{"formula": "FeCo₈Ni₃", "sg": "#162", "xc": "MEAM (force field)", "bulk modulus [GPa]": 211}
{"formula": "Ti₂Au₂C", "sg": "#166", "xc": "PET-OMAD-S (machine-learned potential)", "bulk modulus [GPa]": 153}